1. non-polar orthorhombic HfO2 (space group Pbcn) co-doped with 6.25 cat.% Sr and 6.25 cat.% W, fully relaxed, single Hf28Sr2W2O64 SQS: r2SCAN+rVV10 effective coordination number of Sr 6.5, average bond length l_av of Sr 2.417 Å, effective coordination number of Hf 5.7, average bond length l_av of Hf 2.083 Å, effective coordination number of W 5.4, average bond length l_av of W 1.905 Å